Computed values

Within EAM (force field), Mo<sub>3</sub>Ni(111) (Pm-3m, cubic) (6.6 Å thick) is found to have a surface energy σ of 1.73 J/m².
Cd<sub>3</sub>Zn<sub>2</sub>S<sub>5</sub>(010) (Cm, monoclinic) (8.1 Å thick) was studied in PET-OMAD-S (machine-learned potential), where its surface energy σ equals 0.42 J/m².
Within PBE, SrAl<sub>2</sub>Si<sub>2</sub>(11-20) (P-3m1, trigonal) (8.4 Å thick) is found to have a surface energy σ of 0.76 J/m².
Within MACE-MPA-0 (machine-learned potential), TaNb<sub>2</sub>Ru<sub>9</sub>(0001) (P-3m1, trigonal) (6.7 Å thick) is found to have a surface energy σ of 2.29 J/m².
The (11-20) surface of CsCrS2 (R-3m) (5.5 Å film) was studied in r²SCAN, where its surface energy σ equals 0.52 J/m².
TlBiTe<sub>2</sub>(10-10) (R-3m, rhombohedral) (6.6 Å thick) was studied in RPBE (remark: doubtful: it includes the strain energy of another functional's geometry), where its surface energy σ equals 0.26 J/m².
Within LDA, the (001) surface of FeB-type TiSi (Pnma) (10.0 Å film) (remark: doubtful: it includes the strain energy of another functional's geometry) is found to have a surface energy σ of 2.83 J/m².
Within r²SCAN, the (001) surface of ZrGeO4 (I41/a) (10.5 Å film) is found to have a surface energy σ of 1.14 J/m².
The (100) surface of CoNiSi2 (Pmn21) (7.8 Å film) was studied in LDA (remark: doubtful: it includes the strain energy of another functional's geometry), where its surface energy σ equals 2.57 J/m².
ZrTi(10-10) (P-3m1, trigonal) (7.9 Å thick) was studied in PBEsol, where its surface energy σ equals 1.88 J/m².
Within PBEsol, ScAg<sub>2</sub>Al(110) (Fm-3m, cubic) (9.2 Å thick) is found to have a surface energy σ of 1.37 J/m².
Within PET-OMat-S (machine-learned potential), CdZnSSe(11-20) (P3m1, trigonal) (4.0 Å thick) is found to have a surface energy σ of 0.16 J/m².
The (100) surface of WMo2 (Fmmm) (4.7 Å film) was studied in r²SCAN, where its surface energy σ equals 3.88 J/m².
Within PBEsol, zinc blende AlP(110) (5.8 Å thick) is found to have a surface energy σ of 1.06 J/m².
Within WC, Pb<sub>2</sub>SSe(110) (P4/mmm, tetragonal) (12.2 Å thick) (remark: doubtful: it includes the strain energy of another functional's geometry) is found to have a surface energy σ of 0.21 J/m².
Within PET-OMAD-S (machine-learned potential), the (11-20) surface of HgMg3S3Se (P3m1) (4.1 Å film) is found to have a surface energy σ of 0.26 J/m².
The (100) surface of CoNiGeSi (P21) (13.7 Å film) was studied in PBE, where its surface energy σ equals 1.07 J/m².
The (110) surface of MoRuSi (F-43m) (4.1 Å film) was studied in PET-OMat-S (machine-learned potential), where its surface energy σ equals 2.19 J/m².
NaAgCo<sub>2</sub>O<sub>4</sub>(010) (C2/m, monoclinic) (5.7 Å thick) was studied in PBEsol, where its surface energy σ equals 1.45 J/m².
Within PBEsol, the (11-20) surface of Li4Ag2PbBi (R3m) (4.7 Å film) is found to have a surface energy σ of 0.60 J/m².
Within PBE, the (100) surface of MoSiO4 (Cmmm) (6.3 Å film) is found to have a surface energy σ of 0.79 J/m².
Within PBE, Mo<sub>2</sub>Cr(110) (I4/mmm, tetragonal) (10.9 Å thick) (remark: doubtful) is found to have a surface energy σ of 2.77 J/m².
Within PET-OMat-S (machine-learned potential), NiFe(10-10) (R-3m, rhombohedral) (4.4 Å thick) is found to have a surface energy σ of 2.29 J/m².
Within PBE, the (110) surface of WGeSi (I4mm) (11.6 Å film) is found to have a surface energy σ of 1.95 J/m².
Within PET-OMAD-S (machine-learned potential), Si<sub>2</sub>C(010) (C222<sub>1</sub>, orthorhombic) (11.0 Å thick) (remark: doubtful: the cells may differ in a second way, such as a distortion that only some of them made, so their differences needn't come from the stated change) is found to have a surface energy σ of 1.26 J/m².
Within PET-OMat-S (machine-learned potential), the (11-20) surface of HfTiCo2Sb2 (R3m) (4.2 Å film) is found to have a surface energy σ of 1.57 J/m².
Within WC, Sc<sub>2</sub>O<sub>3</sub>(0001) (R-3c, rhombohedral) (9.6 Å thick) (remark: doubtful: it includes the strain energy of another functional's geometry) is found to have a surface energy σ of 1.20 J/m².
Within PBE, BaBiO<sub>2</sub>Cl(100) (Cmcm, orthorhombic) (11.6 Å thick) (remark: doubtful: it includes the strain energy of another functional's geometry) is found to have a surface energy σ of 0.79 J/m².
Within r²SCAN, the (0001) surface of MoPb2 (P6222) (15.1 Å film) is found to have a surface energy σ of 0.61 J/m².
As measured, Ag (Fm-3m) has a mean surface energy of 1.14 J/m² (crystal-vapor). Ag(311) (Fm-3m, cubic) (12.5 Å thick) was studied in SCC-DFTB (tight binding), where its surface energy σ equals 1.21 J/m².
The (110) surface of ZrVMnOs (F-43m) (8.8 Å film) was studied in PBE (remark: doubtful), where its surface energy σ equals 2.33 J/m².
Within PBEsol, CoPd(10-10) (R-3m, rhombohedral) (6.1 Å thick) is found to have a surface energy σ of 2.00 J/m².